First-principles data

1. zinc-blende GaAs (space group F-43m), interstitial H, charge 0, spin 1/2, about C3v symmetry, nucleus: As with 1 H at 1.71 Å and 3 Ga at 2.42 Å, with the most spin: DD-PBE0 on HSE06 geometries (remark: this charge is never the stable one) quadrupole coupling constant e²qQ/h of ⁷⁵As 76.2 MHz, net spin within the atom's Voronoi cell 0.305 electrons